DFT results

Sr4AgCu3 (space group Pmm2, #25), ε = +1% along [100], all other strain components zero; CHGNet 0.3.0 (machine-learned potential); elastic strain energy: 0.310 meV/atom; longitudinal stress in uniaxial tension (+) or compression (−): 0.323 GPa